DFT results

| compound | theory | remark | thermodynamic threshold energy at 0 K [eV] |
|---|---|---|---|
| electron-impact ion-pair formation of Sc⁺ and F⁻ from gas-phase ScF | r²SCAN-D4//ωB97X-D3(BJ) | not checked against measurements; an electronic state is unsure | 9.37 |
| gas-phase dissociative ionization e⁻ + TaCl4(OiPr) → TaCl4⁺ + OiPr + 2 e⁻ | r²SCAN-D4//ωB97X-D3(BJ) | not checked against measurements | 11.19 |